DFT-HSE06 run on CdSi12O24 (Pm) finished: calculated bandgap energy = 3.86 eV
DFT-r2SCAN run on Ta2Pt (P4/nmm, No. 129) finished: bulk elastic modulus = 229 GPa